Simulation summary

HSE06 run on SnZnCrSe₄ in Imma finished: electronic density of states near the Fermi level (within about 0.4 eV) = 0.244 states/eV per atom
r²SCAN+rVV10 run on HfCu₂ in P6/mmm, (112̄0) face, 10.6 Å thick finished: electronic density of states near the Fermi level (within about 0.2 eV) = 0.717 states/eV per atom